{"compound": "Co6Al5Ge", "space_group": "Cmmm, #65", "system": "Va_Ge^{×}, μ_Ge at the Ge-rich limit", "method": "r²SCAN", "remark": "ends as Co on Ge's site beside a vacancy of Co", "formation energy E_f [eV]": 1.9}
{"compound": "Rb2LuSi4O10F", "space_group": "P2_1/m, #11", "system": "Va_Rb^{×}, 2e (0.08, 0.25, 0.08), Rb-rich environment", "method": "r²SCAN", "formation energy E_f [eV]": 5.7}
{"compound": "Ru7IrO16", "space_group": "Immm, #71", "system": "Va_O^{×}, Wyckoff position 8l (0, 0.19, 0.37), in the O-rich limit", "method": "r²SCAN", "formation energy E_f [eV]": 4.0}
{"compound": "Na2ZrSe3", "space_group": "C2/m, #12", "system": "Va_Zr^{×}, μ_Zr at the Zr-rich limit", "method": "r²SCAN", "formation energy E_f [eV]": 7.0}
{"compound": "ordered GeSe0.5S0.5", "space_group": "P2_1/m, #11", "system": "Va_Ge^{×}, 2e (0.36, 0.25, 0.88), Ge-rich environment", "method": "r²SCAN+rVV10", "formation energy E_f [eV]": 1.3}
{"compound": "YBiO4", "space_group": "P2/c, #13", "system": "Va_Y^{×}, μ_Y at the Y-rich limit", "method": "r²SCAN", "formation energy E_f [eV]": 14.2}
{"compound": "BaPd2As2", "space_group": "P4/mmm", "system": "neutral Ba vacancy, Ba-rich", "method": "r²SCAN", "formation energy E_f [eV]": 4.3}
{"compound": "Ba2MnTe3", "space_group": "Pnma", "system": "neutral Te vacancy, site 4c at 0.19 0.25 0.78, Te-rich", "method": "r²SCAN+rVV10", "formation energy E_f [eV]": 4.0}
{"compound": "ZrSiTe", "space_group": "P4/nmm", "system": "neutral Te vacancy, Te-rich", "method": "r²SCAN+rVV10", "formation energy E_f [eV]": 3.1}
{"compound": "Cu5Sc5O13", "space_group": "P1, #1", "system": "Va_Cu^{×}, 1a site (0.75, 0.02, 0.44), Cu-rich conditions", "method": "r²SCAN", "formation energy E_f [eV]": 1.6}
{"compound": "Sc3NiC4", "space_group": "Immm, #71", "system": "Va_C^{×}, μ_C at the C-rich limit", "method": "r²SCAN", "formation energy E_f [eV]": 1.6}
{"compound": "Ba3Sc2Cr2As2O5", "space_group": "I4/mmm, #139", "system": "Va_Ba^{×}, 2a site (0, 0, 0), Ba-rich conditions", "method": "r²SCAN", "formation energy E_f [eV]": 4.7}
{"compound": "La3Cu3Bi4", "space_group": "I-43d, #220", "system": "Va_Cu^{×}, μ_Cu at the Cu-rich limit", "method": "r²SCAN+rVV10", "formation energy E_f [eV]": 0.2}
{"compound": "NiPd2Pt2", "space_group": "I4/mmm, #139", "system": "Va_Pd^{×}, μ_Pd at the Pd-rich limit", "method": "r²SCAN", "formation energy E_f [eV]": 1.3}
{"compound": "ZrCuSi", "space_group": "Pnma", "system": "neutral Si vacancy, Si-rich", "method": "r²SCAN", "formation energy E_f [eV]": 3.4}
{"compound": "Ta12MoO33", "space_group": "C2, #5", "system": "Va_Ta^{×}, Ta-rich growth conditions, 4c site at fractional coordinates (0.13, 0.5, 0.23)", "method": "r²SCAN", "formation energy E_f [eV]": 14.4}